DFT results

Crystal; Space group; System; Method; Remark; Result
NbRh3; P63/mmc; r2SCAN structure; r²SCAN + spin-orbit coupling; -; "areal ballistic conductance for transport normal to the (0001) plane 0.788 ×10¹⁵ S/m²; areal ballistic conductance for transport normal to the (10-10) plane 0.735 ×10¹⁵ S/m²; areal ballistic conductance for transport normal to the (11-20) plane 0.730 ×10¹⁵ S/m²; areal ballistic conductance for transport normal to the (10-11) plane 0.846 ×10¹⁵ S/m²"
IrIn2; Fddd; r2SCAN structure, axes a < b < c; LAK; -; areal ballistic conductance for transport normal to the (111) plane 0.553 ×10¹⁵ S/m²
ZrSi2-type HfSi2; -; -; HSE; not checked against measurements; "areal ballistic conductance for transport normal to the (001) plane 0.409 ×10¹⁵ S/m²; areal ballistic conductance for transport normal to the (100) plane 0.358 ×10¹⁵ S/m²; areal ballistic conductance for transport normal to the (010) plane 0.217 ×10¹⁵ S/m²; areal ballistic conductance for transport normal to the (110) plane 0.353 ×10¹⁵ S/m²; areal ballistic conductance for transport normal to the (101) plane 0.379 ×10¹⁵ S/m²; areal ballistic conductance for transport normal to the (011) plane 0.402 ×10¹⁵ S/m²"
Ru2Si; Pnma; r2SCAN-relaxed structure, b < a < c; LAK; -; "areal ballistic conductance for transport normal to the (001) plane 0.541 ×10¹⁵ S/m²; areal ballistic conductance for transport normal to the (100) plane 0.491 ×10¹⁵ S/m²; areal ballistic conductance for transport normal to the (010) plane 0.763 ×10¹⁵ S/m²; areal ballistic conductance for transport normal to the (110) plane 0.657 ×10¹⁵ S/m²; areal ballistic conductance for transport normal to the (101) plane 0.539 ×10¹⁵ S/m²; areal ballistic conductance for transport normal to the (011) plane 0.707 ×10¹⁵ S/m²"